Within HSE06, N_i point defect near the SiO2-on-Si3N4 interface (1.2 Å deep in the amorphous SiO2 measured from interface #1, number of bonds: 1 to N for charge +3 e, 3 to Si for charge -3 e) (remark: one site in one model; the defect moves or rebonds away from this site; its depth differs with its charge; this method missed its lab check) is found to have an Et − Ev (0/-1), a-SiO2 of 3.90 eV and a depth of the (0/-1) defect level below the conduction band edge of amorphous SiO2 of 3.57 eV.
interstitial hydrogen near the Si(001)/SiO2 interface (model 2) (1.4 Å on the Si side of interface 1, coordinated by 2 Si at charge +1 and by 1 Si at charge -1) was studied in HSE06 (remark: one site in one model; includes a wider rearrangement of the stack; this method missed its lab check), where its Et − Ev (0/-1), a-SiO2 equals 4.67 eV and its depth of the (0/-1) defect level below the conduction band edge of amorphous SiO2 equals 2.80 eV.
Within HSE06, C substituting for Si near the SiO2/4H-SiC interfaces on the (0001) and (000-1) faces, model 3 (interface 1, 4H-SiC (0001) (Si face)/amorphous SiO2, d = 1.7 Å into the SiO2, site bonded to 4 O atoms) (remark: one site in one model; one charge is only metastable; this method missed its lab check) is found to have an Et − Ev (0/-2), a-SiO2 of 5.90 eV and a depth of the (0/-2) defect level below the conduction band edge of amorphous SiO2 of 1.57 eV.